Simulation summary

- ZrTiO4 (P-4m2): GGA-PBEsol (remark: doubtful: it includes the strain energy of another functional's geometry) formation energy per atom -3.22 eV per atom [measured: ZrTiO4 (Pbcn): formation enthalpy -2024.1 kJ/mol (298 K)]
- ordered Y3Sc0.5Ga0.5N4 (C2/m, #12), +0.5% uniaxial strain along [001]: GGA-PBE CBM effective mass 0.22 m₀
- MgCu2TiO4 (C2/m, #12), +1% biaxial strain in the (100) plane: DFT-LDA theoretical energy gap 0.85 eV
- RbNaNiF4 (I4mm, #107): vdW-DF-cx maximum atom-resolved spin moment 1.677 μB